Simulation summary

formula, method, result
Cp adsorbed on Al-terminated θ-CuAl2(001), rev-vdW-DF2, minimum adsorbate–surface C–Al distance 2.25 Å; maximum C-C bond length within the adsorbate 1.45 Å
CH₃CH(CH₂)CH₃ on the Al-terminated (100) surface of RuAl, rev-vdW-DF2, minimum adsorbate–surface C–Al distance 2.04 Å; r(C–C) within the adsorbate 1.53 Å